First-principles data

Ta5Fe in P4/mmm, (101) surface, 12.1 Å film by DFT (r2SCAN) -> mean distance to the closest neighbouring atom 2.695 Å, separation of the film's two opposite outermost atomic planes 10.88 Å, shortest interatomic distance 2.496 Å
bismuth gallium selenide BiGaSe3 in P21/m, (1 1 0) slab, thickness t = 13.9 Å by hybrid DFT (HSE06) -> VBM depth below vacuum 6.25 eV
Sb3AsS6 in P21/m, atomically thin sheet, number of layers: 1 by HSEsol -> electron affinity (EA) 4.40 eV
cesium potassium hydride Cs4KH5, slab cut parallel to the (11-20) plane, thickness ≈ 9 Å, indices referred to the ordered cell, Rb substituted for the outermost Cs by hybrid DFT (HSE06) -> calculated smallest valence-to-conduction band gap at the same k-point 3.133 eV
Cs2GeBr6 in Fm-3m by DFT (PBEsol) -> Poisson's ratio νH in the Hill approximation 0.266, polycrystalline longitudinal sound velocity 2.066 km s⁻¹, aggregate shear-wave velocity VS 1.167 km s⁻¹, θD from the mean sound velocity 119.8 K
hafnium tin sulfide Hf3SnS8 in R-3m by DFT (r2SCAN) (remark: doubtful) -> volume 23.3 Å³/atom
zirconium tantalum niobium nitride ZrTaNb4N6 in P3m1, Ta_Zr (q = 0) defect, cell size N_atoms = 48 by hybrid DFT (HSE06) -> density of states within about 0.4 eV of the Fermi energy 0.186 states/eV per atom
γ-Nb5Si3, Pb_Si defect, 1 out of 12 by DFT (r2SCAN) (remark: doubtful: the average over energy may be far from the value at the Fermi level itself, and can even change the other way) -> density of states within about 0.4 eV of the Fermi energy 0.549 states/eV per atom
Ir3Rh in I4/mmm, (100) surface, 3.8 Å film by BEEF-vdW -> density of states within about 0.2 eV of the Fermi energy 2.001 states/eV per atom
Al7PAs6 in R3m by DFT (r2SCAN) -> unit cell dimension a 3.993 Å, lattice parameter c 68.46 Å
stannite Cu2CdSnS4, Ge_Cd defect, 1 out of 4 by DFT (r2SCAN) -> unit cell dimension a 5.609 Å, lattice parameter c 10.84 Å, mean distance between the dopant and its 4 nearest neighbours 2.605 Å, per-atom volume change ΔV/V0 0.464 %
YNbSn in P4/nmm, (100) surface, 8.3 Å film by DFT (PBEsol) -> work function 3.75 eV
potassium tantalum oxide KTaO3 in C2/m, Ti_Ta defect (5-fold site), 25% Ti-doped by RS-DDH -> calculated largest energy gap near the Fermi level 3.716 eV, calculated gap between the highest occupied and lowest unoccupied levels 2.174 eV, cell spin magnetic moment 1 Bohr magnetons, maximum site-projected spin moment 0.379 Bohr magnetons; vs experimental value: KTaO3 (Pm-3m): band gap 3.5 eV (n-type)
(1 1 0)-oriented Sn3GeSe4 surface in P2/c, thickness t = 10.5 Å by rMS-RPBEl (remark: doubtful: it includes the strain energy of another functional's geometry) -> surface energy σ 0.08 J/m²
Ti3GaC in R-3m, Pb substituting for Ga, 1 in 7 by DFT (r2SCAN) -> density of states within about 0.4 eV of the Fermi energy 0.670 states/eV per atom
Au7Ag6 in R-3m, Pb substituting for Ag (16-fold site), 1 in 24 by rMS-RPBEl (remark: doubtful: it includes the strain energy of another functional's geometry) -> substitutional energy 0.03 eV
MoPt2 intermetallic in Cmcm, Pb_Mo defect, 1 out of 12 by DFT (r2SCAN) -> density of states within about 0.4 eV of the Fermi energy 0.574 states/eV per atom
yttrium zirconium germanide YZrGe in P4/nmm, (1 0 0) slab, thickness t = 8.3 Å by DFT (r2SCAN) -> mean distance to the closest neighbouring atom 2.864 Å, separation of the film's two opposite outermost atomic planes 6.329 Å, shortest interatomic distance 2.802 Å
GaBAl6N4As4 in P1 by MACE-MPA-0 (machine-learned potential) (remark: doubtful: it relaxed to a cell whose proportions differ from the given one's by over 8%) -> compression modulus 109 GPa
Y3GeC in Cmcm, (100) surface, 5.5 Å film by hybrid DFT (HSE06) (remark: doubtful: it includes the strain energy of another functional's geometry) -> surface energy σ 1.34 J/m²
Hf4ZrSe8Te2, sheet by hybrid DFT (HSE06) -> VBM depth below vacuum 5.27 eV
(1 1 0)-oriented beta-Sr2GeN2 surface, thickness t = 9.7 Å by N12-SX -> calculated VBM–CBM gap 1.06 eV
(1 0 0)-oriented Cd4HgSeTe4 surface in Imm2, thickness t = 9.1 Å by DFT (PBEsol) -> VBM depth below vacuum 5.29 eV
hafnium platinum selenide HfPt4Se10 in P-3m1, H_i (q = 0) defect, cell size N_atoms = 45 by rVV10 -> density of states within about 0.4 eV of the Fermi energy 0.248 states/eV per atom